DFT results

[PBE] B2 CsI(110) surface, 6.6 Å film: EA = 1.60 eV; vs observed: CsI (Pm-3m): electron affinity 0.1 eV
[LAK] ordered Zr0.5Ti0.5O2(010) surface in P2_12_12, 10.3 Å film: EA = 3.78 eV
[PBEsol0] Cu2WP2Cl2, sheet (remark: doubtful): EA = 3.15 eV
[PBEsol] tetragonal gamma-AlLiO2(001) surface, 4.7 Å film: EA = 2.59 eV
[PBE] As2Ga3P(10-10) surface in P6_3mc, 6.8 Å film: EA = 3.85 eV
[rVV10] GeTiO3 in R-3, sheet, 2 layers: EA = 3.91 eV
[LAK] ordered Ga0.5Al0.5P(11-20) surface in P3m1, 5.8 Å film: EA = 4.41 eV
[LDA] ordered Sc0.75Al0.25N(11-20) surface in R-3m, 7.8 Å film: EA = 3.22 eV
[PBEsol] ordered Cd0.5Zn0.5Se(010) surface in Cm, 4.1 Å film: EA = 3.56 eV
[PBEsol] HSi3, 2D form: EA = 3.79 eV
[r²SCAN+D4] AsCaTe3 in R-3, 2D form, 1 layer: EA = 4.67 eV
[r²SCAN] Janus PtSSe in P3m1, 2D form, 3 layers (remark: doubtful): EA = 4.48 eV
[PBE] rutile O2Ti(100) surface, 6.9 Å film: EA = 5.71 eV; vs observed: O2Ti (rutile, P42/mnm): electron affinity 4 eV
[PBE+D3] potassium phosphide K3P in P6_3/mmc, (0001) facet, 5.1 Å film: EA = 1.83 eV
[LDA] B3 AlP(110) surface, 5.8 Å film: EA = 5.56 eV
[HSE06] pyrite-type ZnSe2 in Pa-3, (110) surface, 4.5 Å film: EA = 3.94 eV
[r²SCAN+D3(BJ)] ε-GaTe in P-6m2, 2D form, 1 layer: EA = 3.68 eV
[r²SCAN+rVV10] ordered Sb2Se1.5Te1.5 in Cm, 2D form, 3 layers (remark: doubtful): EA = 4.34 eV
[PBE] Ge2PbSi(11-20) surface in R3m, 4.2 Å film: EA = 4.31 eV
[HSE06@PBE] lead oxide PbO in P4/nmm, 2D form, 1 layer: EA = 1.83 eV
[r²SCAN] AlAs4BGa2(11-20) surface in P3m1, 9.6 Å film: EA = 4.10 eV
[PBE] ordered Mg0.5Zn0.5O(11-20) surface in R-3m, 9.0 Å film: EA = 3.22 eV
[PBE] CuPt-ordered Ga2AsSb in R3m, (11-20) surface, 4.2 Å film: EA = 3.66 eV
[PBEsol] Ga2AlSb3 in P3m1, (11-20) surface, 6.6 Å film: EA = 4.55 eV